compound	space group	case	functional	specific surface energy [J m⁻²]
CdAlSiAs3	P21	(001) surface	r²SCAN	0.58
Be7B3	Im-3m	(411) surface	r²SCAN	1.16